Calculated properties

orthorhombic LiIr₃ (Imm2) | r²SCAN | mean interband ε2 from 800 to 2500 nm: 50
rhombohedral Li₂TiCl₆ (R3̄) | r²SCAN+rVV10 | electron mass (in the ab plane): 5.2 m_e | electron mass (along c): 19 m_e
Na2SmSbS4 (P2/m) | r²SCAN (remark: 4f levels left out) | energy above hull: 30 meV/atom | density: 3.98 g/cm³ | formation energy with spin-orbit coupling: -1.423 eV/atom
monoclinic CoAuF₅ (C2/c) | r²SCAN+U | electron density of states mass: 8.5 m_e | effective density of conduction states at 300 K: 6.2e+20 per cm³ | distance to the next conduction band of its spin: 0.06 eV | hole mass: 12 m_e | hole density of states mass: 17 m_e | effective density of valence states at 300 K: 1.8e+21 per cm³